Crystal  Case  Functional  Remark  Quadrupole coupling C_Q of ⁶⁷Zn [MHz]
a-InGaZnO4 (cooling rate 3 K/ps)  Zn atom (bonded to 4 O; 3.11 Å from the defect) at an O vacancy holding two H (charge +2; as one H on metal and a hydroxyl; the missing O was bonded to 2 In, 1 Ga and 1 Zn; nearest metals Ga at 1.9 Å, Zn at 2.1 Å, In at 2.3 Å, In at 2.5 Å and Zn at 3.3 Å)  HSE06 on r2SCAN geometries  such values missed their lab check; a learned potential made the glass  21.4
amorphous oxide with a metal composition of In:Ga:Zn = 2:1:1  Zn atom (bonded to 5 O; 3.49 Å from the defect) at interstitial H (charge -1; as H on metal; nearest metals Zn at 1.7 Å, In at 1.9 Å, In at 2.6 Å, Zn at 2.7 Å and In at 3.0 Å)  HSE06 on r2SCAN geometries  such values missed their lab check; a learned potential made the glass; usually not the lowest form at this charge  -20.4
amorphous oxide with a metal composition of In:Ga:Zn = 1:1:4  Zn atom (bonded to 4 O; 3.59 Å from the defect) at an O vacancy holding two H (charge 0; as two H on metals; the missing O was bonded to 4 Zn; nearest metals Zn at 1.9 Å, Zn at 2.0 Å, Zn at 2.1 Å, Zn at 2.1 Å and Zn at 3.7 Å)  HSE06 on r2SCAN geometries  such values missed their lab check; a learned potential made the glass; includes a lasting rearrangement of the glass  16.5